Calculated properties

Task: estimate the r²SCAN+rVV10 result for the band of the O-H stretch of hydrogen-bonded OH bonded to Si (the 3rd highest in wavenumber of 3 such; one mode per cell) at the reacting site before the step O-H* + HfCl4 → O-HfCl3* + HCl on amorphous SiO2 with 4.1 OH per nm² (1.5 nm² cell) (remark: such values missed their lab check in r2SCAN+rVV10; one small patch, and a learned potential made the glass).
Answer: harmonic normal-mode frequency 3515 cm⁻¹ and ω_harm (D in place of H) 2565 cm⁻¹

Q: What does r2SCAN give for Ge on Si's site next to interstitial C in diamond cubic Si (Fd-3m) (charge 0, Cs symmetry, local vibrational mode: the highest of 2)?
A: The mode frequency (harmonic) is 957 cm⁻¹, the harmonic vibrational frequency (64-site supercell, single k-point) is 974 cm⁻¹ and the ω_harm (¹²C → ¹³C at the defect's C) is 927 cm⁻¹.

Q: What does RPBE at r²SCAN's lattice give for the complex formed by an aluminum dopant on a hafnium site and hydrogen in an interstitial position in monoclinic hafnium dioxide (P2_1/c) (charge 0, C1 symmetry, local vibrational mode: the 2nd highest of 2, a bend or wag of H across its bond to O)?
A: The mode frequency (harmonic) is 998 cm⁻¹.

Q: What does rev-vdW-DF2 give for the band of the N-H stretch of hydrogen-bonded NH bonded to two Si (2 modes per cell) at the reacting site after the step N-H* + SiMe2(NMe2)2 → N-SiMe2(NMe2)* + HNMe2 on NH2/NH-terminated β-Si3N4(0001) (6.0 NH2 nm⁻², 6.0 NH nm⁻²) (1.5 nm² supercell) (remark: such values missed their lab check in r2SCAN+rVV10; the product may have lower forms)?
A: The intensity-weighted band centre (harmonic) is 3204 cm⁻¹.

Task: estimate the PBEsol result for the band of the bend of OH bonded to two Al (the 3rd highest in wavenumber of 3 such; one mode per cell) at the reacting site before the step O-H* + Hf(MeCp)2Me(OMe) → O-Hf(MeCp)2(OMe)* + CH4 on hydroxyl-terminated α-Al2O3(0001) (15.3 μ-OH/nm²) (1.4 nm² supercell) (remark: such values missed their lab check in r2SCAN+rVV10; less sure, as it couples to atoms that were held).
Answer: harmonic normal-mode frequency 728 cm⁻¹